Cs2RbMnO4 in Imm2 was studied in PBEsol (remark: doubtful), where its me* equals 2.31 mₑ.
A neutral Pb vacancy in Mg4PbP2As2 in P4/mmm (36-atom cell) was studied in LDA, where its density of states within about 0.4 eV of the Fermi energy equals 0.528 states/eV per atom.
Within PBEsol, a (110) slab of Ca2GaSi in Amm2 (8.9 Å thick) is found to have a workfunction of 3.37 eV.
Neutral v_Cl in InSbCl6 in P312 (24-atom supercell, referenced to the pure elements) was studied in SevenNet-l3i5+D3(BJ) (machine-learned potential), where its E_f equals 1.79 eV.